DFT results

1. CaBaO₂ (space group Pnma), (010)-oriented surface, 5.5 Å slab: MACE-MPA-0 (machine-learned potential) specific surface energy 0.8 J/m^2
2. SrSb₂ (space group P2₁/m), substitutional zirconium on the strontium site (Zr_{Sr}), 1/8 substitution: MACE-MPA-0 (machine-learned potential) substitution energy E_sub 1.4 eV
3. NiHfY (space group P4/nmm), (101)-oriented surface, 14.6 Å slab: DFT (r2SCAN) specific surface energy 1.7 J/m^2
4. Na2AgAsS4 (space group I-4): DFT (PBEsol) calculated electronic band gap 1.2 eV
5. SnSi₃C₂Ge₂ (space group Fmm2): hybrid DFT (HSE06) (remark: doubtful: it includes the strain energy of another functional's geometry) enthalpy of formation 0.4 eV per atom
6. Cu₂Pd₆Ge (space group C2/m): DFT (r2SCAN) lattice constant a 8.252 Å, lattice constant b 3.983 Å, unit-cell parameter c 7.918 Å
7. RhNb₂ (space group I4/mcm), (101)-oriented surface, 6.0 Å slab: DFT (PBEsol) N(E) within ~0.2 eV of EF 1.071 states/eV per atom
8. MgLa2 (space group Cmcm): MACE-MPA-0 (machine-learned potential) volume 33 Å^3/atom